First-principles data

* Mn (Im-3m), at 9 GPa: PBE (remark: doubtful) magnetic moment 0.72 μ_B/atom
* Heusler MnCo2Si (Fm-3m), on the lattice of MnCo2Ge: WC near-Fermi-level density of states (DOS, window half-width ≈ 0.2 eV) 0.320 states/eV per atom, mean carrier speed at the Fermi energy 4.938 10⁵ m/s, spin polarization around the Fermi energy 99.66 %, maximum atom-resolved spin moment 2.925 μ_B; vs experimental value: unstrained MnCo2Si (Heusler, Fm-3m): ordered moment 3.57 μB (for Mn)